Within HSE06 hybrid DFT, the S(C)–Mg(C) complex in cubic diamond (C) (spin-1/2 center with charge -1, near-Cs symmetry) (remark: this charge is never the stable one; probably depends on the cell's size) is found to have a total net spin on carbon atoms of 0.75 electrons, a total net spin on magnesium atoms of 0.00 electrons and a total net spin on sulfur atoms of 0.25 electrons.
A pair made of a F interstitial and vanadium replacing Si in 4H-SiC (P6₃mc, #186) (4H host, spin-1 center with charge -2 at the hexagonal silicon site, roughly Cs symmetric) was studied in DD-PBE0 on HSE06 geometries, where its total net spin on carbon atoms equals 0.01 electrons, its total net spin on fluorine atoms equals 0.04 electrons, its total net spin on silicon atoms equals 0.14 electrons and its total net spin on vanadium atoms equals 1.82 electrons.
Within DD-PBE0 on HSE06 geometries, the Nb(Hf)–C(O) complex in monoclinic HfO₂ (q = 0, S = 1/2, 4-fold coordinated O site with a mean Hf–O distance of 2.20 Å, approximate C1 symmetry) (remark: this charge is never the stable one) is found to have a total net spin on carbon atoms of 0.69 electrons, a total net spin on hafnium atoms of 0.10 electrons, a total net spin on niobium atoms of -0.01 electrons and a total net spin on oxygen atoms of 0.22 electrons.